Computed values

diamond cubic Si (space group Fd-3m, No. 227), substitutional Al neighboring substitutional Ga, total magnetization (μB): 0 for q = 0, 1 for q = -1 by DD-r²SCAN (remark: such values missed their lab check) => classical (Franck-Condon) emission energy for radiative electron capture at charge 0 0.49 eV, vertical photoionization energy for electron emission from charge state -1 0.91 eV, vertical photoluminescence energy for hole capture at charge -1 0.24 eV, vertical photoionisation energy for hole release from charge state 0 0.66 eV
4H-SiC, Sc replacing Si neighboring interstitial C, Si_k site, net magnetic moment 0 μB when the charge is +3 and 1 μB when it is +2 by HISS (remark: the same atoms are lower as another defect; one charge is never the lowest (negative U); an unsure charge correction; such values missed their lab check) => classical (Franck-Condon) emission energy for radiative electron capture at charge +3 2.59 eV, vertical photoionisation energy for hole release from charge state +3 1.09 eV